Computed values

DFT-PBEsol run on ScZnAlC2 (P-4m2), at 8 GPa finished: softest optical mode frequency at q = 0 (negative if unstable) = 101.7 cm-1
SevenNet-l3i5 (machine-learned potential) run on NbWO5 (I4mm) finished: softest optical mode frequency at q = 0 (negative if unstable) = -210.1 cm-1
PET-OMAD-S+D3(BJ) (machine-learned potential) run on HfSSe (C2/m) finished: softest optical mode frequency at q = 0 (negative if unstable) = 60.29 cm-1
PET-OMat-S+D3(BJ) (machine-learned potential) run on NaAgCl2 (R3m) finished: softest optical mode frequency at q = 0 (negative if unstable) = 10.69 cm-1
GFN1-xTB (tight binding) run on CaF2-type cobalt disilicide, -1.5% biaxial strain in the (001) plane finished: softest optical mode frequency at q = 0 (negative if unstable) = 286.8 cm-1
MACE-MPA-0 (machine-learned potential) run on RhPd (P4/mmm) finished: softest optical mode frequency at q = 0 (negative if unstable) = 141.1 cm-1
PBE+D3(BJ) run on Ga2TeSe (R3m) finished: softest optical mode frequency at q = 0 (negative if unstable) = 49.38 cm-1
PBE+D3(BJ) run on zinc germanium nitride (R3m), on the lattice of ZnSiN2 finished: softest optical mode frequency at q = 0 (negative if unstable) = 100.5 cm-1
DFT-PBEsol run on BaSe3 (P-421m), +1.5% biaxial strain in the (001) plane finished: softest optical mode frequency at q = 0 (negative if unstable) = 54.81 cm-1
DFT-PBEsol run on ordered ZnS0.25Se0.75 (R3m) finished: softest optical mode frequency at q = 0 (negative if unstable) = 43.39 cm-1
rigid-ion Morse (force field) run on CaZnO2 (P-4m2), +1.5% biaxial strain in the (001) plane (remark: doubtful: it relaxed to a cell whose proportions differ from the given one's by over 8%) finished: softest optical mode frequency at q = 0 (negative if unstable) = 154.7 cm-1
MACE-MPA-0 (machine-learned potential) run on Sc2In3B3N8 (Pm) finished: softest optical mode frequency at q = 0 (negative if unstable) = -524.3 cm-1
MACE-MPA-0 (machine-learned potential) run on 4H-silicon carbide, +1% uniaxial strain along [11-20] finished: softest optical mode frequency at q = 0 (negative if unstable) = 186.0 cm-1
vdW-DF-cx run on Mg2AsBr (R3m), at 4 GPa finished: softest optical mode frequency at q = 0 (negative if unstable) = 58.97 cm-1
DFT-PBEsol run on TiCrC2 (R-3m), -3.6% uniaxial strain along [0001], other dimensions held finished: softest optical mode frequency at q = 0 (negative if unstable) = 210.6 cm-1
RPBE run on Al3NiN (Pm-3m) finished: softest optical mode frequency at q = 0 (negative if unstable) = 59.00 cm-1